First-principles data

tetragonal Te4Zr5 (space group I4/m), (110) surface, slab thickness = 7.6 Å | PBEsol | workfunction 3.69 eV
monoclinic BiS4Ta (space group Cm), sheet, number of layers: 1 | r2SCAN | workfunction 6.30 eV